{"formula": "AgCl5GaNa", "sg": "#15", "xc": "r2SCAN+rVV10", "electrons per atom (filled shells, Ag 4d)": 9.9, "band centre from the valence band top (filled shells, Ag 4d) [eV]": -1.38, "electrons per atom (filled shells, Ga 4s)": 0.9, "band centre from the valence band top (filled shells, Ga 4s) [eV]": -8.65, "electrons per atom (filled shells, Ga 4p)": 1.5, "electrons per atom (filled shells, Cl 3p)": 5.5}